compound  symmetry  case  theory  remark  result
tetragonal AcOBr  P4/nmm  v_Br^{×}, 24-atom host supercell  DD-r2SCANH  -  computed largest eigenvalue gap in the neighborhood of the Fermi level 3.908 eV; computed energy of the lowest unoccupied state relative to the highest occupied state 1.664 eV; cell spin magnetic moment 1 μ_B; largest on-site spin moment 0.028 μ_B
monoclinic HgAg2GeSSe3  Cm  (0 1 0) slab, slab thickness = 16.6 Å  HSE06  -  computed energy band gap 1.39 eV
monoclinic Sn2TiIn3O6  C2/m  -  PBEsol  -  Poisson's ratio (Voigt–Reuss–Hill average) 0.342; v_L (polycrystal) 5.017 km/s; aggregate shear-wave velocity V_S 2.458 km/s; Debye temperature (elastic) 332.4 K
Co4Ni5  I4/mmm  -  PBEsol  -  formation energy from the elements -0.01 eV per atom
tetragonal SnCu8  I4/mmm  v_Cu^{×} (next to 10 Cu and 2 Sn), copper-rich, 27 atoms/cell  PBEsol  -  defect formation energy 0.74 eV
GaPOS3  P1  neutral P-on-Ga antisite, 36-atom cell  HSE06  -  computed largest eigenvalue gap in the neighborhood of the Fermi level 2.942 eV; computed energy of the lowest unoccupied state relative to the highest occupied state 2.942 eV
YMnPt6  P4/mmm  Fe substituting for Pt (next to 8 Pt and 4 Y), 1 in 24  r²SCAN  -  electronic density of states near the Fermi level (within about 0.4 eV) 0.660 states/eV per atom; spin polarisation near the Fermi level 7.31 %; largest on-site spin moment 4.219 μ_B
Nb6PtGa  I4/mmm  (100) surface, 11.9 Å film  HSE06  doubtful: it includes the strain energy of another functional's geometry  surface energy per unit area 2.20 J/m^2
trigonal Cu4PtCo  P-3m1  (10-10) slab, slab thickness = 9.0 Å  optPBE-vdW  -  magnetic moment per atom 0.26 μ_B/atom
HfZrCuSi4  Cmcm  (001) surface, 9.1 Å film  r²SCAN  -  surface energy per unit area 1.88 J/m^2
tetragonal CuZrSc4  P4/mmm  v_Sc^{×} (12-fold site), 24-atom host supercell  r²SCAN  -  average displacement of first-nearest-neighbor atoms away from the defect site 0.025 angstrom; maximum host-atom displacement Δr_max 0.071 angstrom
rhombohedral ordered Mg0.2Cd0.4Zn0.4Se  R3m  (11-20) slab, slab thickness = 4.1 Å  HSE03  -  IP 6.37 eV
Hf3Ge2  P4/mbm  Mn substituting for Hf (6-fold site), 1 in 18  HSE06  doubtful: it includes the strain energy of another functional's geometry  energy of substitution 1.87 eV
tetragonal Al2AgNi  P4/mmm  (1 1 0) slab, slab thickness = 10.2 Å  r²SCAN  -  average nearest-neighbor distance ⟨d_NN⟩ 2.523 angstrom; vertical distance between the film's topmost and bottommost nuclei 8.325 angstrom; minimum distance between any two atoms 2.362 angstrom
cubic double perovskite TaGaSr2O6  -  S_O, on 1 of 18 sublattice sites  HSE06  doubtful: the cell's symmetry or starting geometry may have kept it from a lower structure  energy of substitution 4.06 eV
tetragonal SnZnPdIr  I-4m2  -  PBEsol  -  cell volume per atom 15.3 Å³ per atom
Ru2Ni3Si5  Cmmm  -  PBEsol  -  electronic density of states near the Fermi level (within about 0.4 eV) 0.361 states/eV per atom; maximum zone-centre vibrational frequency of the computational cell 380.9 cm⁻¹
rhombohedral KPF6  R-3  (11-20) slab, slab thickness = 7.3 Å  HSE06  -  electron affinity χ 1.31 eV
monoclinic AgC4N3  Cm  Mg_Ag, on 1 of 4 sublattice sites  LDA  doubtful  cell spin magnetic moment 0.330 μ_B; largest on-site spin moment 0.063 μ_B
monoclinic Ag2Ca4Sr  P2_1/m  -  r2SCAN+SOC  -  electronic density of states near the Fermi level (within about 0.4 eV) 0.799 states/eV per atom
NiSrSi2  -  film with its surfaces parallel to the (11-20) planes, ~10 Å thick, indexed on the ordered crystal's axes  HSEsol  doubtful  electronic density of states near the Fermi level (within about 0.2 eV) 0.333 states/eV per atom
Fe2Ge  -  film with its surfaces parallel to the (110) planes, approx. thickness 11 Å, Co instead of the outermost Fe  PBEsol  -  magnetic moment per atom 1.27 μ_B/atom
tetragonal Al2YLa  P4/mmm  (1 1 0) slab, slab thickness = 20.6 Å  HSE06  doubtful: it includes the strain energy of another functional's geometry  surface energy per unit area 1.06 J/m^2
LiCaCoH6  F-43m  (110) surface, 4.7 Å film  HSEsol  -  computed energy band gap 4.63 eV